Calculated properties

Calculations on an Au-for-Zn substitution (Au_Zn) in indium gallium zinc oxide [R3m] (in the growth that favours it most, with chemical potentials relative to the elements of 0 eV for Au and -2.18 eV for Zn) with r2SCAN with HSE06 band edges (remark: not checked against measurements) yield a formation energy with Fermi level at valence band top (charge +2) of 0.07 eV, a formation energy with Fermi level at valence band top (charge +1) of 0.75 eV, a formation energy with Fermi level at valence band top (charge 0) of 2.79 eV, a formation energy with Fermi level at valence band top (charge -1) of 5.22 eV and a formation energy with Fermi level in mid gap of 2.26 eV.
Calculations on the reaction N-H* + MoOF4 → N-MoOF3* + HF on beta-Si₃N₄ (0001) with 6.0 OH and 6.0 NH groups per nm² (1.50 nm² cell) with rev-vdW-DF2//r2SCAN+rVV10 (remark: r2SCAN+rVV10 missed its lab check on barriers; a lower path may exist; the slab has a lower form) yield a transition-state energy (relative to the separated reactants) of 1.39 eV.